First-principles data

Within r²SCAN+rVV10, free-standing h-BN monolayer with one six-membered ring removed, plus one Sr adatom (adsorption configuration, supercell of 66 atoms excluding the adatom) is found to have a highest filled level relative to the vacuum (on the atom's side) of -4.85 eV and a lowest empty level relative to the vacuum (on the atom's side) of -2.96 eV.
Within r²SCAN+rVV10, one Nb atom on a free-standing trigonal-prismatic (1H) MoS$_2$ monolayer missing one S atom from its upper face (adatom arriving from the upper side, at its relaxed position, 80-atom periodic layer) is found to have a highest filled level relative to the vacuum (on the atom's side) of -4.96 eV and a lowest empty level relative to the vacuum (on the atom's side) of -4.16 eV.
Within r²SCAN+rVV10, one Ta atom on free-standing pristine monolayer 1T-PtSe2 (where it lands, in a periodic sheet of 48 atoms) (remark: the spin state depends on the k-mesh) is found to have a highest filled level relative to the vacuum (on the atom's side) of -4.97 eV and a lowest empty level relative to the vacuum (on the atom's side) of -4.65 eV.
Within HSE06+rVV10 on r²SCAN+rVV10 geometries, one ruthenium atom on an unsupported 1H-WSe$_2$ monolayer with a pair of selenium vacancies stacked directly above one another in the two faces (adsorption configuration, supercell of 79 atoms excluding the adatom) is found to have a highest filled level relative to the vacuum (on the atom's side) of -5.26 eV and a lowest empty level relative to the vacuum (on the atom's side) of -3.74 eV.
Ti adatom on free-standing 1H-MoS$_2$ monolayer with a MoS_6 vacancy, one Mo removed with all six nearest S (adsorption configuration, supercell of 74 atoms excluding the adatom) was studied in HSE06+rVV10 on r²SCAN+rVV10 geometries, where its highest filled level relative to the vacuum (on the atom's side) equals -6.07 eV and its lowest empty level relative to the vacuum (on the atom's side) equals -5.57 eV.
Within r²SCAN+rVV10, Li single atom on pristine 1H-phase WSe$_2$ monolayer, free-standing (adsorption configuration, supercell of 81 atoms excluding the adatom) (remark: the spin state depends on the k-mesh) is found to have a highest filled level relative to the vacuum (on the atom's side) of -3.33 eV and a lowest empty level relative to the vacuum (on the atom's side) of -3.25 eV.
lone Au adatom on a suspended 1H-MoS$_2$ sheet, one layer thick, with a 21.8° tilt boundary of pentagons and heptagons with Mo-Mo bonds (adsorption configuration, supercell of 120 atoms excluding the adatom) was studied in r²SCAN+rVV10 (remark: the cell has a second, opposite boundary), where its highest filled level relative to the vacuum (on the atom's side) equals -5.33 eV and its lowest empty level relative to the vacuum (on the atom's side) equals -5.18 eV.
free-standing monolayer 1H-MoS2 with two S vacancies, one in each face and as close as they can be, at 4% biaxial tension (79-atom supercell of the sheet) was studied in r²SCAN+rVV10, where its highest filled level relative to the vacuum equals -5.85 eV and its lowest empty level relative to the vacuum equals -5.18 eV.